Q: What does mBEEF give for a (0001)-oriented surface of Rh2Pd3 (space group R-3m) (11.1-Å-thick slab) (remark: doubtful: it includes the strain energy of another functional's geometry)?
A: The surface energy σ is 2.45 J/m2.

Q: What does r²SCAN+SOC give for InAl3P2Sb2 (space group R3m)?
A: The CBM effective mass is 0.14 mₑ.

Task: estimate the GGA-PBEsol result for the point defect Te_S (site 1 of 2) in Sc8As3SeS4 (space group R-3m) (1 in every 8 substituted).
Answer: energy of substitution 2.29 eV

Q: What does r²SCAN give for Ge substituting for Al (next to 3 P and 1 Sb) in Ga2Al2P3Sb (space group P3m1) (12.5% Ge)?
A: The lattice parameter along the a axis is 3.985 Å, the c-axis length is 13.08 Å, the avg. dopant–NN distance (4 neighbors) is 2.523 Å and the relative change in mean atomic volume is 0.440 %.

Q: What does r²SCAN give for the point defect v_C[0] (site 5 of 5) in ZrTi3CrC5 (space group R3m) (40-atom simulation cell)?
A: The mean outward NN displacement Δr around the defect is 0.103 Å and the maximum atomic displacement in the host lattice is 0.112 Å.

Q: What does r²SCAN give for the point defect F_O (6-fold site) in Cs2CaCd2O4 (space group C2/m) (1 in every 12 substituted)?
A: The calculated widest band gap in the vicinity of the Fermi level is 1.540 eV and the calculated ε(lowest unoccupied) − ε(highest occupied) is 0.000 eV.

Task: estimate the SevenNet-l3i5 (machine-learned potential) result for Cd2BiSbO6 (space group R3).
Answer: heat of formation -1.24 eV per atom

Task: estimate the r²SCAN result for the point defect Nb_Hf (6-fold site) in Hf3Si2 (space group P4/mbm) (Nb doping level: 8.33%).
Answer: density of electronic states g(E) within roughly 0.4 eV on either side of the Fermi level 0.585 states/eV per atom

Task: estimate the DFT-LDA result for a (010)-oriented surface of W3CrB4 (space group Imm2) (7.7-Å-thick slab).
Answer: density of electronic states g(E) within roughly 0.2 eV on either side of the Fermi level 0.664 states/eV per atom, spin polarisation in the vicinity of the Fermi level 7.70 % and largest on-site spin moment 2.083 μ_B

Task: estimate the HSE result for ScNaV2O7 (space group C2).
Answer: lattice parameter along the a axis 7.261 Å, cell parameter along the b axis 8.719 Å, c-axis length 4.876 Å, crystal density 3.115 g/cm³, mean nearest-neighbour (NN) spacing 1.786 Å and β (conventional cell) 103.3 deg

Q: What does DFT-LDA give for Sn4Ge3 (space group P1)?
A: The density of electronic states g(E) within roughly 0.4 eV on either side of the Fermi level is 0.123 states/eV per atom.

Q: What does BEEF-vdW give for the point defect N_i[0] in MoMnIr2 (space group P4/mmm) (32-atom simulation cell)?
A: The density of electronic states g(E) within roughly 0.4 eV on either side of the Fermi level is 0.686 states/eV per atom, the spin polarisation in the vicinity of the Fermi level is -7.24 % and the largest on-site spin moment is 1.776 μ_B.

Task: estimate the r²SCAN+D4 result for a (11-20)-oriented surface of SrHOI (space group P6_3mc) (10.5-Å-thick slab).
Answer: surface energy σ 0.37 J/m2

Q: What does PBEsol+DMFT give for Ca2Cu3NiAs4 (space group P-4m2)?
A: The largest paramagnetic-state d-shell local moment at long times is 0.148 μ_B and the maximum equal-time d-shell moment is 0.975 μ_B.

Q: What does HSE give for the (11-20) surface of Ru2PtNiAl4 (space group R-3m) (8.4 Å film)?
A: The E_vac − EF is 4.90 eV.

Task: estimate the HSE result for the point defect Sb_S in InS (space group Pnnm) (1 in every 16 substituted).
Answer: calculated widest band gap in the vicinity of the Fermi level 1.062 eV and calculated ε(lowest unoccupied) − ε(highest occupied) 0.000 eV
Experimentally, undoped InS (orthorhombic, Pnnm) has a band gap of 1.9 eV.